Simulation summary

- ErOSi in R3̄m, rhombohedral: hybrid DFT (HSE06) (remark: 4f levels left out) calculated direct band gap 1.62 eV, calculated SOC-corrected band gap 1.21 eV
- GeHgN₂ in Pna2₁, orthorhombic: r²SCANh calculated direct band gap 1.09 eV, calculated density 9.35 g/cm3, energy above the convex hull of competing phases 392 meV per atom
- CsBa2Bi2O7 in I4mm: DFT (r2SCAN) magnetization M 0.00 μB per atom
- Sr9Sn3N2 in P-3m1: hybrid DFT (HSE06) calculated electronic band gap 0.00 eV
- MgB₂O₄ (magnesium metaborate) in C2/c, monoclinic: hybrid DFT (HSE06) double refraction at 193 nm calculated from HSE06 hybrid-functional bands 0.030, index of refraction at λ = 193 nm (HSE06) 1.75
- Nb5Si3 in P63/mcm: DFT (r2SCAN) enthalpy of formation -0.63 eV atom⁻¹ [experimental value: Nb5Si3 (tetragonal, I4/mcm): formation enthalpy -0.5855 eV/atom (298 K)]
- AsIn₃Se₄Zn in P1, triclinic: AMSET without the carriers' screening of phonons (r²SCAN's bands fitted to HSE06's, with spin-orbit coupling) relative contribution of polar optical phonons to hole scattering in the pure crystal at 600 K 94 %, ratio of the maximum p-type power factor along the best axis to the worst-axis power factor at the same carrier concentration (AMSET, 600 K) 1.3, doping-optimised p-type AMSET power factor along the most favourable axis at 600 K 13.3 μW/(cm K²), σ (p = 10¹⁹ cm⁻³, 600 K, AMSET) 23 S/cm, hole mobility at p = 10¹⁹ cm⁻³ and 600 K (AMSET) 14 cm² V⁻¹ s⁻¹
- Dy₃S₇Sc₂ in C2/m, monoclinic: DFT (r2SCAN) average volume per atom 21.1 Å³ per atom